Within LAK on r2SCAN geometries, an O atom (bonded to 2 In and 1 Ga; 3.63 Å from the defect) at an O vacancy (charge 0; the missing O was bonded to 3 In; nearest metals In at 1.9 Å, In at 2.0 Å, In at 3.0 Å, Zn at 3.3 Å and In at 3.6 Å) in underdense amorphous InGaZnO4 of density 4.75 g/cm³ (remark: such values missed their lab check; a learned potential made the glass; the sign means little, as η is near 1) is found to have a ¹⁷O C_Q of -3.44 MHz.